First-principles data

BaBePH (P3m1, No. 156) | DFT (PBEsol) | bulk modulus K: 64 GPa